Simulation summary

[Zn(OH)2(H2O)3] species in an aqueous medium, distorted trigonal bipyramidal, singlet by ωB97M-V/SMD//B3LYP-D4 with no outer waters → WBI of the Zn–O(hydroxide) bond 0.24, minimum Zn–water Wiberg bond order 0.07, WBI_max(Zn–OH₂) 0.09